DFT results

According to PET-OMat-S (machine-learned potential), Cd5 Mg1 Se2 Te4 (P3m1) has a bulk elastic modulus of 37 GPa.
At the GFN1-xTB (tight binding) level, Al1 B4 P5 (R3m) shows a volume of 13.7 Å3/atom.
According to DFT-HSE06, Cr3 Hf2 Pt1 (R-3m) has a D(E) averaged from about 0.2 eV below to about 0.2 eV above E_F of 0.792 states/eV per atom.
At the DFT-PBEsol level, NaAlPH (P63mc) (at 5 GPa) shows a volume of 15.4 Å3/atom.
According to DFT-HSE06, Al1 B1 Ga1 P3 (Imm2) (fixed GaAlBAs3 cell) has an average nearest-neighbor distance of 2.300 angstrom and an average P-site bond length (4 nearest neighbors) of 2.340 angstrom.
At the WC level, Cs1 I3 Zn1 (Cmc21) (remark: doubtful: it includes the strain energy of another functional's geometry) shows an E_form of -1.16 eV per atom.
At the DFT-PBEsol level, HgAu5Cu2 (I4/mmm) shows a D(E) averaged from about 0.4 eV below to about 0.4 eV above E_F of 0.295 states/eV per atom and a frequency of the highest optical mode at Γ in the computed cell of 183.4 cm-1.
According to DFT-r2SCAN, Ag1 As1 Cs1 K1 (Ama2) has a frequency of the highest optical mode at Γ in the computed cell of 216.6 cm-1 and an excess enthalpy over a mechanical mixture of Cmcm Cs2AgAs and Cmcm K2AgAs of 25.65 meV/atom.
According to rVV10, Br1 Cl2 I3 Sc2 (P1) has a softest optical mode frequency at q = 0 (negative if unstable) of 44.21 cm-1.
At the DFT-HSE06 level, MnGa (P213) (remark: doubtful; without LO-TO splitting) shows a highest-frequency Γ mode without LO–TO splitting of 203 cm-1.
At the DFT-r2SCAN level, Ga3 La2 Sc1 (P4/mmm) shows an E_form of -0.63 eV per atom.
At the DFT (LDA) level, Zn2SnS4 (I-42m) shows a bulk elastic modulus of 47 GPa.
At the DFT-PBEsol level, silver(II) fluoride (AgF2) (P21/c) (biaxially strained by +0.5% in the (001) plane) shows a softest optical mode frequency at q = 0 (negative if unstable) of 54.77 cm-1.
When LuNbO4 (C2/c) is measured, the static permittivity is 17.4 (ceramic, microwave frequency (GHz)). According to r²SCAN+D3(BJ), lutetium niobate (LuNbO4) (P4/nbm) has a static dielectric constant of 22.0.
At the DFT-PBEsol level, ordered MoAs0.5P0.5 (Pmc21) shows an electron-phonon resistivity at 300 K of 45.5 uOhm cm.
At the DFT-PBEsol level, Ga3 V2 (C2/m) shows a volume of 14.1 Å3/atom.
According to DFT-r2SCAN, B2PSb (R3m) (+3% biaxial strain in the (0001) plane) has a volume of 15.6 Å3/atom.
At the r²SCAN+D3(BJ) level, yttrium niobate (YNbO4) (P2/c) shows a softest optical mode frequency at q = 0 (negative if unstable) of 141.8 cm-1, a mean electronic dielectric constant ε_∞ of 4.562 and a direction-averaged n(0) of 2.136.
At the DFT-HSE06 level, Hg1 Na2 Se2 (I4/mmm) shows a calculated smallest direct gap of 2.307 eV.
According to DFT-PBEsol, Cu1 Ni4 Y1 (F-43m) has a D(E) averaged from about 0.2 eV below to about 0.2 eV above E_F of 1.072 states/eV per atom, a polycrystalline shear modulus in the Voigt-Reuss-Hill approximation of 67.14 GPa, a Young's modulus (Voigt–Reuss–Hill average) of 176.9 GPa, an elastic stiffness coefficient c11 of 240.9 GPa, an elastic stiffness coefficient c12 of 121.2 GPa and an elastic stiffness coefficient c44 of 72.51 GPa.
Measurements on unstrained ZnS (phase not stated) find a refractive index of 2.4 (Ag-activated). Measurements on unstrained ZnS (wurtzite, P63mc) find a size of the birefringence of 0.02. Measurements on unstrained ZnS (zinc blende, F-43m) find an electronic permittivity of 5.1. According to DFT-r2SCAN, zinc sulfide (ZnS) (R3m) (fixed ZnSe cell) has a softest optical mode frequency at q = 0 (negative if unstable) of 69.53 cm-1, a mean electronic dielectric constant ε_∞ of 5.473, a direction-averaged n(0) of 2.340 and a refractive index difference n_e − n_o of 0.013.
At the r²SCAN+D3(BJ) level, Ba1 Ga2 In2 (I4/mmm) (biaxially strained by +1.2% in the (110) plane) shows a D(E) averaged from about 0.2 eV below to about 0.2 eV above E_F of 0.228 states/eV per atom.
According to r²SCAN+D3(BJ), NbCdI4 (C2/m) has an a-axis lattice constant of 14.98 angstrom, a length of lattice vector b of 3.893 angstrom, a lattice constant c of 7.759 angstrom, a calculated density of 5.844 g cm⁻³, an average nearest-neighbor distance of 2.859 angstrom and an angle β between the conventional lattice vectors a and c of 116.5 °.
At the MACE-MPA-0 (machine-learned potential) level, Mg1 O4 Sn3 (Amm2) (remark: doubtful: it includes the strain energy of another functional's geometry) shows an E_form of -1.64 eV per atom.
According to DFT-PBEsol, Pb3 Si3 Sn2 (Cmm2) (biaxially strained by -1% in the (001) plane) has a calculated E_gap of 0.00 eV.
At the DFT-r2SCAN level, orthorhombic barium disilicide (-2% axial strain in the [010] direction) (remark: doubtful) shows a static dielectric constant of 17.2.
According to DFT-r2SCAN, GaAl2N3 (I-4m2) (+2.4% uniaxial strain along [100]) (remark: without LO-TO splitting) has a highest-frequency Γ mode without LO–TO splitting of 771 cm-1.
According to r²SCAN+D3(BJ), K1 La1 O2 (R-3m) (remark: doubtful) has a m_h* (harmonic average over directions) of 1.536 m_0.
According to PET-MAD-S 1.6 (machine-learned potential), Re1 S8 Sn2 Zr1 (C2/m) (remark: without LO-TO splitting) has a highest-frequency Γ mode without LO–TO splitting of 386 cm-1.
According to HISS, Al3 Hf3 Ir1 Si2 (P-62m) has a D(E) averaged from about 0.2 eV below to about 0.2 eV above E_F of 0.400 states/eV per atom.
At the DFT-PBEsol level, BaSrCa2O2Te2 (P3m1) (+2.4% biaxial strain in the (0001) plane) shows a softest optical mode frequency at q = 0 (negative if unstable) of 47.82 cm-1, a mean electronic dielectric constant ε_∞ of 4.728, a direction-averaged n(0) of 2.174 and a refractive index difference n_e − n_o of -0.032.
At the DFT-PBEsol level, In2 N4 Sn1 Zn1 (Pm) (remark: without LO-TO splitting) shows a highest-frequency Γ mode without LO–TO splitting of 609 cm-1.